Calculated properties

Pt on Te's site in α-TeO2 [P41212] was studied in r2SCAN with HSE06 band edges (remark: such peaks were too low in GaN), where its emission peak energy for radiative electron capture in charge state -1 equals 1.19 eV.
the step Mo(CH₂CHCH₂)₄* + H* → Mo(CH₂CHCH₂)₃* + CH₃CHCH₂* on Mo(110) with a preadsorbed H coverage of 11.4 nm⁻² (1.75 nm² cell) was studied in rev-vdW-DF2 (remark: this method missed its lab check on clean surfaces' barriers; the barrier may be too high, as the path starts above the reactants' lowest state; an earlier saddle may be higher), where its activation barrier from reactants adsorbed at infinite separation equals 2.23 eV.
perovskite (SrHfO₃)_8 containing 1 Hf-site Zn and 2 Sr-site La (lowest arrangement found, stress-free, space group P1, pseudocubic axes a ≤ b ≤ c) was studied in DFT (LDA) (remark: the same calculation in r2SCAN+rVV10 missed its lab check), where its ω_soft (E ∥ a) equals 132 1/cm, its soft phonon frequency for polarization along b equals 243 1/cm, its soft-mode wavenumber along c equals 243 1/cm, its fractional soft-mode contribution to ε_ion along a equals 0.15, its soft-mode dielectric strength normalised to the sum over all polar phonons (E ∥ b) equals 0.09 and its proportion of the ionic dielectric response along c arising from the soft phonon equals 0.10.
Within DFT-r2SCAN, a Fe-for-W substitution in trigonal ditungsten carbide (W₂C) [P-31m] (remark: not checked against measurements) is found to have a Fe impurity formation energy, referenced to bulk Fe and bulk W of 0.48 eV.
the reaction Rh(EtCp)(chd)* → Rh(cyclo[C(CHCH3)CHCHCHCH])(chd)* + H* on Rh(211) precovered with 7.9 NH per nm² (1.78 nm² cell, chd: 1,3-cyclohexadiene) was studied in rev-vdW-DF2 (remark: this method missed its lab check on clean surfaces' barriers), where its transition-state energy relative to the adsorbed reactant equals 1.48 eV and its E_TS − E(gas-phase reactant) equals 0.44 eV.
deposition of tungsten on W(110) by thermal ALD cycles of WCl₆/AlH₃(N(CH₃)₃) (doses: 10 Pa for 2 s then 100 Pa for 10 s, with 5 s purges) was studied in a mean-field microkinetic model on RPBE//rev-vdW-DF2 (worse than guessing on published processes) (remark: this model missed its lab check; some by-products' volatility is assumed; saturation is unsure, as dense layers rebuild the surface; the cycles deposit an excess of the co-reactant's metal, off the film's composition, with solid WC favoured; the co-reactant alone keeps depositing its own metal), where its net per-cycle W growth at 300 °C equals 12 atoms/nm² and its net per-cycle W growth at 400 °C equals 12 atoms/nm².
Within r2SCAN on PBEsol geometries, Pd randomly substituted for Ta in cubic tantalum (Ta) [Im-3m] (3.0 per 100 lattice sites) is found to have a density of states at the Fermi level of 1.1 states/(eV atom).
Ca on Al's site next to interstitial H in wurtzite AlN [P63mc] (charge +1, spin 1/2, about C1 symmetry, nucleus: Al with 4 N at 1.85 to 1.91 Å, 1.91 Å from the atom with the most spin) was studied in DD-PBE0 on HSE06 geometries, where its ²⁷Al quadrupolar coupling constant equals 6.47 MHz and its net spin within the atom's Voronoi cell equals -0.004 electrons.
A Pd-for-Si substitution in beta-silicon nitride (charge 0, spin 1, about C1 symmetry, nucleus: Si with 4 N at 1.68 to 1.74 Å, 3.07 Å from the atom with the most spin) was studied in DFT-HSE06 (remark: the ground state is unsure), where its net spin within the atom's Voronoi cell equals 0.011 electrons, its s-projected spin magnetization within the atom's PAW sphere equals -0.001 electrons and its d-orbital spin population in the atom's PAW sphere equals 0.007 electrons.
Ar bound to the N vacancy in cubic tungsten mononitride (WN) [Pm-3m] was studied in DFT-r2SCAN (remark: not checked against measurements; the lowest interstitial has a host atom off its site, which may take a high barrier to reach; in the undisturbed crystal it would dissolve less, bind to vacancies much more strongly and perhaps move faster; the small cell strains the interstitial, raising its energy), where its log10 of the vacancy-to-host-atom ratio at which half of the argon is trapped at 100 °C equals -47.7, its log10 of the vacancy-to-host-atom ratio at which half of the argon is trapped at 400 °C equals -26.1 and its log10 of the vacancy-to-host-atom ratio at which half of the argon is trapped at 800 °C equals -16.2.
Within PBEsol on HSE06 geometries, a S–Ti defect pair (S_O–Ti_Hf) in monoclinic hafnium oxide [P2₁/c] (charge +1, spin 1/2, on the O site with 3 Hf at a mean 2.08 Å, about C1 symmetry, nucleus: Hf with 6 O at 2.03 to 2.21 Å and 1 S at 2.87 Å, 2.87 Å from the atom with the most spin) (remark: this charge is never the stable one; the isotropic part lacks core polarization) is found to have a ¹⁷⁷Hf isotropic hyperfine parameter a_iso of 11.5 MHz and a dipolar ¹⁷⁷Hf hyperfine coupling constant T (A∥ = a_iso + 2T) of 3.90 MHz.
Within PBEsol on HSE06 geometries, a B–Mn defect pair (B_Ga–Mn_Ga) in wurtzite gallium nitride (charge +2, spin 1, about Cs symmetry) is found to have a total spin population on the B atoms of 0.00 electrons, a total spin population on the Ga atoms of 0.12 electrons, a total spin population on the Mn atoms of 1.74 electrons and a total spin population on the N atoms of 0.14 electrons.
The band of the O-H stretch of weakly hydrogen-bonded OH bonded to Si (3 modes per cell) at the reacting site after the step O-SiMe3* + Si2Cl6 → O-Si(SiCl3)Cl2* + SiMe3Cl (earlier: SiMe3(NMe2) binds at O-H and loses NMe2 as HNMe2; SiCl3 = trichlorosilyl) on hydroxylated α-cristobalite SiO₂(101) (single silanols, 4.9 OH/nm²) (1.6 nm² cell) was studied in DFT-PBEsol (remark: the product may have lower forms), where its mean length of the bonds involved in the stretch equals 0.978 Å.
Within optB88-vdW//rev-vdW-DF2, the reaction HfCp2Cl2* + Si* → HfCp2Cl* + SiCl* on Si-terminated HfSi(210) (axes b < c < a) (remark: the same calculation in rev-vdW-DF2 missed its lab check; only an estimate, as no saddle converged) is found to have an activation barrier from reactants adsorbed at infinite separation of 0.62 eV.
Within RPBE ΔSCF on r2SCAN+rVV10 geometries, a surface Ni atom (bonded to 6 Al and 4 Ni, and to Cl and W of the adsorbate; level with the adsorbate-free surface's top heavy atom) beside intact adsorbed WCl6 on bare NiAl(110) (coverage 1.08 per nm²) (remark: its lab check passed, but had no case like this; partly dissociated, with a bond stretched by over 18%; may be in another magnetic state; at best metastable, as a reacted form is lower) is found to have a Ni 2p3/2 binding energy (referenced to the Fermi level, calibrated to one measured line) of 852.73 eV and a Ni 2p3/2 binding energy shift relative to the substrate peak of -0.15 eV.
an isolated Sn adatom at the A-type step (square microfacet) of Zn(0001) was studied in DFT-PBEsol (remark: the same calculation in r2SCAN+rVV10 missed its lab check on barriers), where its energy barrier for hops parallel to the step, at its lower edge equals 0.246 eV, its step-descent barrier by hopping, from the upper step edge equals 0.570 eV and its activation energy for step descent via the exchange mechanism, starting at the upper edge equals 0.002 eV.